Calculated properties

With CCSD(T)//ωB97X-D3(BJ), we obtain for the dissociation of gaseous GeH(OH) into GeH and OH (remark: not checked against measurements) a D_0 of 4.30 eV.
With r²SCAN+rVV10, we obtain for isolated Rh atom on substrate-free 1H-MoSe<sub>2</sub> single layer with a through-thickness Se divacancy, one Se atom missing from each face at the same lateral site (remark: not checked against measurements; the saddle is unconfirmed; leaving the opening costs more) a penetration barrier through the sheet from the landing site of 1.43 eV.
Calculations on (dimethylamino)trimethylsilane adsorbed on β-Si3N4(0001) with 6.0 Cl and 6.0 NH per nm² (1.50 nm² cell, gas at 10 Pa) with transition-state theory on rev-vdW-DF2//r²SCAN+rVV10 (remark: not checked against measurements) yield a log10(equilibrium coverage) of the molecularly adsorbed species at 250 °C, as a fraction of sites and with reactions neglected of -9.3.
Calculations on an O atom (neighbours In at 2.06 Å (which has 5 O), In at 2.13 Å (4 O), In at 2.25 Å (6 O), In at 2.38 Å (5 O); 2.56 Å from the defect) at interstitial H (charge -1; as H on metal; nearest metals In at 1.9 Å, In at 2.0 Å, Ga at 3.2 Å, Ga at 3.3 Å and In at 3.3 Å) in amorphous multicomponent oxide with In, Ga and Zn cations in a mole ratio of 2:1:1 with HSE06 ΔSCF on r²SCAN geometries (remark: not checked against measurements; a learned potential made the glass; usually not the lowest form at this charge; without the cell's charged background, about 0.2 eV higher per unit of positive charge) yield a ΔE<sub>B</sub>(O 1s) with respect to the pristine-film O average of -0.07 eV.